Calculated properties

## NaCu6InO8 [Pm-3]
r2SCAN+U results
calculated lowest direct bandgap: 1.20 eV

## PrMgNi4H4 [Pmn21]
r²SCAN results
density of states at the Fermi energy: 0.20 per eV per atom

## PdNi₃K₂F₁₂ [R-3m, rhombohedral]
r2SCAN+U shifted to the HSE06 gap results
refractive index perpendicular to the c axis at 589 nm: 1.82
c-axis refractive index at 589 nm: 1.97

## LaCaTlCl₆ [P-31c, trigonal]
r2SCAN+rVV10 results
mean Bader basin volume V_Bader of Tl: 33.1 Å^3
mean Bader basin volume V_Bader of Ca: 13.1 Å^3
mean Bader basin volume V_Bader of La: 21.0 Å^3
mean Bader basin volume V_Bader of Cl: 36.3 Å^3